## Ru<sub>2</sub>CaSrO<sub>6</sub> (Imm2, orthorhombic), ε = +2% along [100], all other strain components zero
r2SCAN results
net moment: 0.40 μB/atom

## RuHfSr<sub>2</sub>O<sub>6</sub> (P4/mcc, tetragonal)
LAK results
remark: doubtful: it includes the strain energy of another functional's geometry
energy relative to the I4/m order: 49.91 meV/atom

## In<sub>4</sub>N<sub>2</sub>PSb (Cm, monoclinic), +2% biaxial (001) strain at constant perpendicular cell length
PET-OMat-S (machine-learned potential) results
energy relative to the unstrained cell: 7.691 meV/atom
mean in-plane stress, positive in tension: 2.570 GPa

## GaScN<sub>2</sub> (R-3m, rhombohedral)
PW91 results
energy of formation: -1.17 eV/atom

## GaAlN<sub>2</sub> (Pmma, orthorhombic)
HSE06@PBE results
calculated smallest direct gap: 3.083 eV

## CrN (I4/mmm, tetragonal), under uniaxial strain of -2.4% in the [110] direction
PBE results
remark: doubtful
density of states within about 0.4 eV of the Fermi level: 0.534 states/eV per atom

## ZrTiCl8 (P2)
PBE+D3(BJ) results
density: 2.680 g/cm³
mean distance to the nearest neighbour: 2.326 Å
lattice constant a: 6.061 Å
lattice constant b: 7.317 Å
lattice constant c: 6.207 Å
β of the conventional cell: 107.9 °

## Ca2Y2CAs2 (P-6m2)
PET-OMat-S (machine-learned potential) results
volume: 26.0 Å³/atom

## FePdNi2 (Pmm2), +2.25% shear strain between [010] and [100]
PBEsol results
net moment: 1.15 μB/atom

## Zr<sub>2</sub>LaKO<sub>6</sub> (Amm2, orthorhombic)
LAK results
remark: doubtful: it includes the strain energy of another functional's geometry
energy of formation: -3.56 eV/atom

## HfSnO4 (I41md), at 15 GPa
r2SCAN results
volume: 11.6 Å³/atom

## In<sub>3</sub>Au<sub>2</sub> (C2/m, monoclinic)
PBEsol results
density: 10.71 g/cm³
mean distance to the nearest neighbour: 2.795 Å
lattice constant a: 6.516 Å
lattice constant b: 3.721 Å
lattice constant c: 9.694 Å
β of the conventional cell: 103.0 °